First-principles data

| Formula | Symmetry | Case | Method | Result |
|---|---|---|---|---|
| Pb8STe7 | No. 2 | In_Pb (site 2 of 4), 1 out of 16 | HSE06 hybrid DFT | calculated electronic gap between occupied and empty levels 0.000 eV |
| Y3Si(010) surface | No. 62 | 4.5 Å thin film | HSE12s | electronic density of states near the Fermi level (within about 0.2 eV) 1.242 states/eV per atom |